molybdenum incorporated at one Al lattice site 1.1 Å beneath the Al$_{3}$Ti(110) surface (Al-terminated) / rev-vdW-DF2 / height of Mo above the clean surface's top atoms: -1.33 Å / displacement of Mo from the lattice site: 0.22 Å / distance from Mo to the nearest Ti: 2.70 Å / distance from Mo to the nearest Al: 2.78 Å / Bader charge of Mo: -1.00 e / largest displacement of a host atom: 0.11 Å
gas-phase ion-pair formation e⁻ + InMe2(OAc) → InMe2⁺ + OAc⁻ + e⁻ / r2SCAN-D4//ωB97X-D3(BJ) (remark: not checked against measurements) / thermochemical threshold energy at 0 K: 7.26 eV
amorphous In-Ga oxide (In:Ga = 1:1), O atom (bonded to 3 In and 1 Ga; 2.74 Å from the defect) at an O vacancy holding one H (charge +1; as H on metal; the missing O was bonded to 3 In and 1 Ga; nearest metals Ga at 1.9 Å, In at 2.2 Å, In at 2.5 Å, In at 2.8 Å and In at 3.2 Å) / LAK on r2SCAN geometries (remark: such values missed their lab check; a learned potential made the glass) / quadrupole coupling C_Q of ¹⁷O: -1.31 MHz
amorphous Si4O5N2, reaction Si-O + H2O → Si-OH + H-O of one molecule with one Si-O bond, at one 1.65 Å bond picked for a low transition state, with the attacked Si bonded to 2 O and 2 N, and the leaving O to 2 Si at an angle of 91° to the bond / r2SCAN on r2SCAN+rVV10 geometries (remark: not checked against measurements; a learned potential made the glass) / energy of the molecule beside the bond before it reacts (relative to the free gas and the empty glass): -0.08 eV
a-SiO$_{2}$ (4.1 OH/nm²), C atom (in a molecule with no bond to the surface; bonded to 3 H and C; C-C 1.53 Å; one of 2 alike) of intact adsorbed Zr(NEtMe)4, adsorbed at a surface density of 0.69 × 10¹⁴ per cm² / PBEsol ΔSCF on r2SCAN+rVV10 geometries (remark: not checked against measurements; one small patch, and a learned potential made the glass; the surface is metastable, as it has a lower form; at best metastable, as a reacted form is lower) / core-level C 1s binding-energy shift (relative to C bonded to 3 H and C in gaseous Zr(NEtMe)4): 0.53 eV
the gas-phase dissociative electron attachment e⁻ + SeCl(NHMe) → SeCl + NHMe⁻ / CCSD(T)//ωB97X-D3(BJ) (remark: not checked against measurements) / thermochemical threshold energy at 0 K: 2.08 eV
wurtzite GaN with Sc on 16.7% of the cation sites, with the dopants confined to every second basal plane, stress-free, Ga40Sc8N48 cell, single domain / r2SCAN+rVV10 (remark: not checked against measurements) / elastic constant C11: 320 GPa / elastic constant C12: 137 GPa / elastic constant C13: 114 GPa / elastic constant C33: 322 GPa / elastic constant C44: 81 GPa
the gas-phase addition MoO2I2 + SiH2Cl2 → MoO(SiH2ClO)ClI2 / ωB97M-V//ωB97X-D3(BJ) (remark: not checked against measurements) / activation enthalpy at 298 K (from separated reactants, singlet path): 75.4 kJ/mol
interstitial H near the interface of Al2O3 on As-terminated In0.5Ga0.5As(001), d = 1.2 Å into In$_{0.5}$Ga$_{0.5}$As from interface #2, lower As-term. In$_{0.5}$Ga$_{0.5}$As(001) face/Al$_{2}$O$_{3}$, CN = 1 (As) for q = +1, CN = 1 (As) for q = -1 / hybrid DFT (HSE06) (remark: one site in one model) / net spin moment (charge state +1): 0.00 μB / length of the H atom's shortest bond, to As (charge state +1): 1.516 Å / intrinsic atomic orbital (IAO) charge of the H atom (charge state +1): 0.00 e
dissociation of adsorbed cyclo[C(CHCH)CCHCHCH] into cyclo[C(CCH)CCHCHCH]* and H* on Ir(211) / optB88-vdW//rev-vdW-DF2 (remark: not checked against measurements) / reaction energy (each species adsorbed separately): -0.25 eV
amorphous indium-zinc oxide (1:3 In:Zn), O atom (bonded to 1 In and 3 Zn; 2.81 Å from the defect) at an O vacancy holding one H (charge -1; as H on metal; the missing O was bonded to 1 In and 3 Zn; nearest metals Zn at 1.5 Å, Zn at 1.7 Å, Zn at 1.8 Å, Zn at 2.6 Å and Zn at 2.9 Å) / DFT (r2SCAN) (remark: such values missed their lab check; a learned potential made the glass; metals trap two of the electrons, and in HSE06 such forms are almost never as stable as charge +1) / quadrupole coupling C_Q of ¹⁷O: -1.41 MHz / field-gradient asymmetry η: 0.67
low-density amorphous InGaZnO$_{4}$ (5.53 g/cm³), nearest metal to an H on metal at an O vacancy holding one H (charge +1) / LAK ΔSCF on r2SCAN geometries (remark: not checked against measurements; a learned potential made the glass; some sites aren't minima in HSE06; some sites include a lasting rearrangement of the glass) / scatter (1σ) of the core-level In 3d binding-energy shift (over 6 sites where that is In): 0.24 eV
antipolar orthorhombic Pbca ZrO$_{2}$ with a barium cation fraction of 3.12% and a compensating oxygen-vacancy concentration of 1.56% of O sites, on a (001) polar-phase template at +3% epitaxial strain, in its own energetically favored orientation, one Zr$_{31}$BaO$_{63}$ quasirandom configuration / r2SCAN+rVV10 / volume per cation site: 34.98 Å³ / mean in-plane stress (positive if tensile): 9.0 GPa
TiN (titanium nitride) in Fm$\bar{3}$m, No. 225, unsupported 0.64-nm-thick nanosheet with (100) faces, made, 3 atomic planes, ordered array of 5.6 F adatoms per nm² on the upper surface, at 300 K, current flow in the [011] direction / DFT (r2SCAN) (remark: not checked against measurements) / ballistic conductance per width: 7.51 G₀/nm / ballistic conductance per cross-sectional area: 0.916 ×10¹⁵ S/m² / ratio to the bulk's ballistic conductance per area: 0.729 / ratio to the bulk's conductivity (at the same constant relaxation time): 0.634 / ratio to the clean film's ballistic conductance (along the same crystal direction): 0.777
AlTi$_{2}$N MAX phase, r2SCAN lattice parameters and atomic positions / DFT (r2SCAN) / product ρλ of resistivity and mean free path (constant mean free path, along a): 13.5 ×10⁻¹⁶ Ω m² / product ρλ of resistivity and mean free path (constant mean free path, along c): 14.3 ×10⁻¹⁶ Ω m² / product ρλ of resistivity and mean free path (constant mean free path, from the conductivity's mean over directions): 13.8 ×10⁻¹⁶ Ω m²
amorphous indium-gallium oxide (1:5 In:Ga), Ga atom (bonded to 5 O at 1.91 to 2.07 Å), no defects, quench #1 / r2SCAN with semicore states (remark: such values missed their lab check; a learned potential made the glass) / quadrupole coupling C_Q of ⁷¹Ga: 17.7 MHz